DFT results

- La3Ga4 (space group Immm): BLYP enthalpy of formation -0.62 eV atom⁻¹
- Ni2CuAl4 (space group C2/m): DFT-PBEsol enthalpy of formation -0.43 eV atom⁻¹
- chalcopyrite CdSiAs2 (space group I-42d): mBEEF enthalpy of formation -0.19 eV atom⁻¹; vs lab value: formation enthalpy = -74.5 kJ/mol
- CaThI6 (space group C2/m): r²SCAN+D3(BJ) enthalpy of formation -1.83 eV atom⁻¹
- Ti2CF2 MXene, 2D slab, number of layers: 1: r²SCAN+D3(BJ) enthalpy of formation -2.39 eV atom⁻¹
- RbNbCl6 (space group R-3): DFT-PBEsol enthalpy of formation -1.55 eV atom⁻¹
- Sr2Ca3IrPd (space group P-1): r²SCAN+D3(BJ)+SOC (remark: doubtful: it includes the strain energy of another functional's geometry) enthalpy of formation -0.32 eV atom⁻¹
- SrNi2Si2 (space group I4/mmm): MACE-MPA-0 (machine-learned potential) enthalpy of formation -0.56 eV atom⁻¹